DFT results

* cubic V3Sb (vanadium antimonide) in No. 223, keeping the Ta3Sb lattice: PBE mean nearest-neighbour distance 2.727 Å, average distance from the V site to its 14 nearest neighbors 3.079 Å